Computed values

cadmium silver sulfide (CdAg2S2) [P-3m1, #164]
functional: PET-OMat-S (machine-learned potential)
elastic constant C11: 69.03 GPa
elastic constant C12: 73.50 GPa
elastic constant C13: 53.04 GPa
elastic constant C33: 88.49 GPa
elastic constant C44: 21.13 GPa

WTaAl2 [P4/mmm]
functional: DFT-r2SCAN
remark: doubtful: the cell is unstable against strain in DFT
elastic constant C11: 400.6 GPa
elastic constant C12: 42.60 GPa
elastic constant C13: 131.8 GPa
elastic constant C33: 260.0 GPa
elastic constant C44: 113.3 GPa

lithium mercury nitride (LiHgN) [F-43m, #216]
functional: DFT (LDA)
remark: doubtful: the cell is unstable against strain in DFT
elastic constant C11: 178.3 GPa
elastic constant C12: 63.53 GPa
elastic constant C44: -53.16 GPa

CNTaV [P-6m2, #187]
functional: SevenNet-0 (machine-learned potential)
elastic constant C11: 250.2 GPa
elastic constant C12: 251.8 GPa
elastic constant C13: 160.3 GPa
elastic constant C33: 567.6 GPa
elastic constant C44: 73.77 GPa